free-electron attachment to gas-phase Te(OH) producing the atomic tellurium anion and neutral OH / ωB97M-V//ωB97X-D3(BJ) (remark: not checked against measurements) / thermochemical reaction threshold ΔE(0 K): 0.70 eV
rutile TiO2 with 2 Al for Ti and 2 interstitial H in 8 formula units, lowest arrangement found, stress-free, space group P1 / r2SCAN+rVV10 (remark: not checked against measurements) / average Ti–ligand bond length: 1.936 Å / shortest nearest-neighbour bond length at Ti sites: 1.816 Å / effective coordination number (ECN) of titanium: 5.5 / maximum displacement of titanium atoms from their ideal sites: 0.26 Å / average Al–ligand bond length: 1.914 Å / shortest nearest-neighbour bond length at Al sites: 1.884 Å
the gas-phase dissociative ionization e⁻ + SeH(OEt) → Se(OEt)⁺ + H + 2 e⁻ / CCSD(T)//ωB97X-D3(BJ) (remark: not checked against measurements) / thermochemical reaction threshold ΔE(0 K): 11.55 eV
anatase-type TiO2 with Sn occupying 2 of the Ti sites in 8 formula units, stress-free C2/m structure, one SQS configuration, indexed on the ideal anatase cell with a ≤ b / PBEsol on r2SCAN+rVV10 geometries (remark: not checked against measurements) / mean Born effective charge Z*aa of Ti: 6.16 e / mean Born charge of titanium in the b direction: 6.00 e / mean cc component of the Born effective charge tensor of Ti: 5.31 e / mean Born effective charge Z*aa of Sn: 4.73 e / mean Born charge of tin in the b direction: 4.82 e / mean cc component of the Born effective charge tensor of Sn: 4.70 e
reactant complex of the gas-phase oxidative addition Ru(chd)(CO)2 + H2O → RuH(chd)(OH)(CO)2, singlet; chd: 1,3-cyclohexadiene / PW6B95-D3(BJ)//ωB97X-D3(BJ) (remark: not checked against measurements) / H_rel (298 K, separated reactants as zero): -43.7 kJ mol⁻¹
amorphous InGaZnO4, O atom (of a hydroxyl; neighbours Zn at 2.04 Å (which has 4 O), In at 2.10 Å (4 O); H at 0.992 Å; 0.99 Å from the defect) at interstitial H (charge -1; as a hydroxyl; nearest metals Zn at 2.6 Å, Ga at 2.7 Å, In at 2.7 Å, Zn at 2.8 Å and Ga at 2.8 Å) / HSE06 on r2SCAN geometries (remark: such values missed their lab check; a learned potential made the glass; metals trap two of the electrons, and in HSE06 such forms are almost never as stable as charge +1) / ¹⁷O NMR quadrupolar coupling parameter C_Q: 6.57 MHz / quadrupole asymmetry parameter η: 0.56
loss of one F atom from adsorbed SiCl2F to the surface, forming SiCl2* and F*, on Si-terminated TaSi2(10-12) / rev-vdW-DF2 (remark: this method missed its lab check; the saddle has no imaginary mode on a rigid slab; the top lies below the separated reactants or products) / barrier height from the adsorbed reactant to the transition state: 0.25 eV
gaseous BiH2(iBu) / PBE0-D3(BJ) / Bi-H bond length (central atom to ligand): 1.789 Å / Bi-C bond length (central atom to ligand): 2.279 Å / IAO net atomic charge on the central bismuth atom: 0.38 e / atoms-in-molecules (AIM) charge of the central Bi atom: 0.84 e